Computed values

* cubic SrTiO3, Mg_i center, chemical potentials referenced to the elemental phases: HSE06 hybrid DFT (remark: a lower state may be missing; not checked against measurements) midgap formation energy -0.21 eV, most stable charge state with the Fermi level at midgap 2 e, formation energy (charge +2, Fermi level at VBM) -3.54 eV
* anatase TiO2, Cl_O center, chemical potentials referenced to the elemental phases: HSE06 hybrid DFT (remark: not checked against measurements) midgap formation energy 1.95 eV, most stable charge state with the Fermi level at midgap 1 e, formation energy (charge +1, Fermi level at VBM) 0.11 eV
* AlSb (space group F-43m), P on Sb's site, with the pure elements as reservoirs: rev-vdW-DF2 with HSE06 band edges (remark: not checked against measurements) midgap formation energy -0.70 eV, most stable charge state with the Fermi level at midgap 0.00 e
* α-Ge, Na_i center, chemical potentials referenced to the elemental phases: r²SCAN with HSE06 band edges (remark: an unsure finite-size correction; a lower state may be missing; not checked against measurements) midgap formation energy 1.04 eV, most stable charge state with the Fermi level at midgap 1 e
* ZnInGaO4 (space group R3m), W on Zn's site, with the pure elements as reservoirs: r²SCAN with HSE06 band edges (remark: an unsure finite-size correction; not checked against measurements) midgap formation energy -2.95 eV, most stable charge state with the Fermi level at midgap 4 e
* rutile SnO2, Y_Sn center, chemical potentials referenced to the elemental phases: rev-vdW-DF2 with HSE06 band edges (remark: not checked against measurements) midgap formation energy -2.58 eV, most stable charge state with the Fermi level at midgap -1 e
* MgAl2O4 spinel (space group Fd-3m, #227), B_i center, chemical potentials referenced to the elemental phases: rev-vdW-DF2 with HSE06 band edges (remark: a lower state may be missing; an unsure finite-size correction; not checked against measurements) midgap formation energy 3.78 eV, most stable charge state with the Fermi level at midgap 3 e
* ferroelectric LiNbO3 (space group R3c), C on Nb's site, with the pure elements as reservoirs: r²SCAN with HSE06 band edges (remark: not checked against measurements) midgap formation energy 7.12 eV, most stable charge state with the Fermi level at midgap -1 e